DFT results

Formula; Space group; Functional; Result
Hf4AlGe; No. 124; DFT (r2SCAN); "magnitude of C_Q(Al) 4.71 MHz; highest ν_NQR(Al) 1.41 MHz; zz component of the Ge electric-field-gradient tensor in its principal axis system 12.8 ×10²¹ V/m²; (V_xx − V_yy)/V_zz at the Ge site 0.00; magnitude of C_Q(Ge) 60.5 MHz; highest ν_NQR(Ge) 10.1 MHz"
Rb2K3BaBr6; No. 12; r2SCAN+rVV10; "magnitude of C_Q(Ba) 10.4 MHz; highest ν_NQR(Ba) 5.31 MHz"
LaPt2Ga; No. 62; DFT (r2SCAN); "magnitude of C_Q(Ga) 29.4 MHz; highest ν_NQR(Ga) 14.7 MHz"
CuCr2(P2O7)2; P21/c; r2SCAN+U; "magnitude of C_Q(Cr) 5.09 MHz; highest ν_NQR(Cr) 2.57 MHz"
B2S3; R-3c; r2SCAN+rVV10; "magnitude of C_Q(S) 19.6 MHz; highest ν_NQR(S) 9.84 MHz"
KRe2O4F7; No. 13; r2SCAN+rVV10; "magnitude of C_Q(Re) 1566 MHz; highest ν_NQR(Re) 464 MHz"
ScMoGe; No. 62; DFT (r2SCAN); "magnitude of C_Q(Mo) 2.73 MHz; highest ν_NQR(Mo) 0.746 MHz; zz component of the Ge electric-field-gradient tensor in its principal axis system -4.39 ×10²¹ V/m²; (V_xx − V_yy)/V_zz at the Ge site 0.15; magnitude of C_Q(Ge) 20.8 MHz; highest ν_NQR(Ge) 3.46 MHz"
DyIBr2; C2/m; r2SCAN+rVV10; "magnitude of C_Q(Br) 68.6 MHz; highest ν_NQR(Br) 34.6 MHz"